DFT results

MoSn2 in P6222, (20-21)-oriented surface by r2SCAN → work function Φ 4.36 eV
antiperovskite Sc3PbB, (1 1 0)-oriented surface by r2SCAN+rVV10 → work function Φ 2.58 eV
Nb3Ir in Pm-3n, (310) surface by r2SCAN+rVV10 → work function Φ 4.16 eV
Pd5Ag2Sb in I4/mmm, (114) surface by r2SCAN → work function Φ 4.77 eV
NbSn in Pnma, (101) surface by r2SCAN → work function Φ 4.55 eV
L12 Ni3Ga, (1 1 1)-oriented surface by r2SCAN → work function Φ 4.81 eV
Mg2Pd5Te in Pbam, (0 4 1)-oriented surface by r2SCAN → work function Φ 4.37 eV
MgRh2Ge in Fm-3m, (3 3 1)-oriented surface by r2SCAN → work function Φ 4.15 eV
CaCu2Si in P63/mmc, (10-13)-oriented surface by r2SCAN → work function Φ 3.67 eV
Sc4As3Te in Cmmm, (2 0 1)-oriented surface by r2SCAN+rVV10 → work function Φ 3.76 eV
TaRu2 in Pnma, (0 1 3)-oriented surface by r2SCAN → work function Φ 4.68 eV
Sc2AsS in P63/mmc, (10-11)-oriented surface by r2SCAN → work function Φ 4.08 eV
Hf3Sn2 in P4/mbm, (2 0 1)-oriented surface by r2SCAN → work function Φ 4.45 eV
CaAl4 in I4/mmm, (1 1 0)-oriented surface by r2SCAN+rVV10 → work function Φ 3.97 eV
inverse perovskite Ca3TlN, (2 1 1)-oriented surface by r2SCAN → work function Φ 2.35 eV
WPd7 in Fm-3m, (1 0 0)-oriented surface by r2SCAN → work function Φ 4.44 eV
L21-Ni2TiAl, (1 1 0)-oriented surface, spin-unpolarized by r2SCAN → work function Φ 4.32 eV
CoBe in Pm-3m, (210) surface by r2SCAN → work function Φ 4.45 eV
Ce3HgO in Pm-3m, (1 1 0)-oriented surface by r2SCAN+rVV10 → work function Φ 2.95 eV
FeVTe2 in P21/c, (100) surface by r2SCAN+rVV10 → work function Φ 4.66 eV
ThHf2N3 in P-3m1, (10-13)-oriented surface by r2SCAN → work function Φ 2.66 eV
Tm3Mg2Al in P-3m1, (12-32)-oriented surface by r2SCAN → work function Φ 3.37 eV
Pt5Si2 in C2/c, (3 1 1)-oriented surface by r2SCAN → work function Φ 5.32 eV
TiFe in Pm-3m, (2 1 0)-oriented surface, spin-unpolarized by r2SCAN → work function Φ 3.95 eV
PtS-type PtO, (2 1 0)-oriented surface by r2SCAN → work function Φ 5.80 eV
MgPdAl in Imma, (1 1 2)-oriented surface by r2SCAN → work function Φ 4.23 eV
TiTa5C3 in C2/m, (1 0 -1)-oriented surface by r2SCAN → work function Φ 3.68 eV
Ba3Bi4O12 in Im-3m, (2 1 1)-oriented surface by r2SCAN → work function Φ 4.64 eV
PrEu2 in I4/mmm, (103) surface by r2SCAN → work function Φ 3.01 eV
LuRu in Pm-3m, (1 1 0)-oriented surface by r2SCAN → work function Φ 3.96 eV
Zr2Pd in I4/mcm, (1 0 0)-oriented surface by r2SCAN+rVV10 → work function Φ 3.37 eV
NbSi in Pnma, (211) surface by r2SCAN → work function Φ 4.18 eV